{"formula": "La₃Si₆N₁₁ (111) surface", "sg": "P4bm", "xc": "r2SCAN", "surface energy per unit area [J/m2]": 1.7}